Computed values

Compound, Space group, Theory, "Resistivity times mean free path, ρλ (along c) [10⁻¹⁶ Ω m²]"
Mo2ZrCN2, P3m1, r2SCAN meta-GGA, 24.54